Computed values

EuNaO₁₂P₄ (P2₁/c) | DFT-r2SCAN | net spin moment: 0.33 Bohr magnetons per atom
O₆OsRb₂Y (Fm3̄m) | DFT-r2SCAN | net spin moment: 0.00 Bohr magnetons per atom
BaNiO₆SrW (F4̄3m) | r2SCAN+U | net spin moment: 0.00 Bohr magnetons per atom
IrSc₄Zn₃ (P4/mmm) | DFT-r2SCAN | net spin moment: 0.01 Bohr magnetons per atom